| compound | symmetry | functional | result |
|---|---|---|---|
| ordered SrCa2Sn0.5Ge0.5O | No. 65 | DFT (PBEsol) | Γ-point frequency of the computational cell's topmost phonon branch 381.8 1/cm; ΔH_mix relative to Sr6SnGeO2 (P4/mmm) and Ca6SnGeO2 (P4/mmm) 21.43 meV per atom |
| SrPbTi2O6 | No. 121 | SevenNet-0 (machine-learned potential) | Γ-point frequency of the computational cell's topmost phonon branch 774.0 1/cm |
| BiNbO4 | No. 31 | SevenNet-0 (machine-learned potential) | Γ-point frequency of the computational cell's topmost phonon branch 711.0 1/cm |
| w-BN | P63mc | DFT (PBEsol) | Γ-point frequency of the computational cell's topmost phonon branch 1117 1/cm |